Within r2SCAN+rVV10, a surface Mo atom (bonded to 10 Mo, and to 2 C of the adsorbate; 0.1 Å above the adsorbate-free surface's top heavy atom) beside reacted tricarbonyl(2,3-dimethylbutadiene)ruthenium (split into C8H10O2Ru (on Mo) and CO (on Mo)) on bare Mo(110) (coverage 0.89 per nm²) (remark: other products may be lower) is found to have a minimum bond distance r_min(Mo–Mo) of 2.65 angstrom, a longest Mo-Mo bond distance of 3.42 angstrom, a minimum Mo–C bond distance to the adsorbed species of 1.98 angstrom and a Mo-C bond length to adsorbate (max) of 2.11 angstrom.